Computed values

Task: estimate the the study of adsorption in HSE06 (starting from r2SCAN's structures) result for a (01-12) slab of delafossite CuGaO₂.
Answer: HSE06 adsorption energy of CO -0.15 eV

Task: estimate the the study of adsorption in HSE06 (starting from r2SCAN's structures) result for a (100) slab of ScSBr (#216).
Answer: HSE06 adsorption energy of CO -0.41 eV

Task: estimate the the study of adsorption in HSE06 (starting from r2SCAN's structures) result for a (001) slab of ZrOSe (#129).
Answer: HSE06 adsorption energy of CO -0.35 eV

Q: What does the study of adsorption in HSE06 (starting from r2SCAN's structures) give for a (01-12) slab of delafossite CuCoO₂ (#166)?
A: The HSE06 adsorption energy of CO is -0.81 eV.

Q: What does the study of adsorption in HSE06 (starting from r2SCAN+rVV10's structures) give for a (102) slab of BiCuOSe (#129)?
A: The HSE06 adsorption energy of CO is -0.53 eV.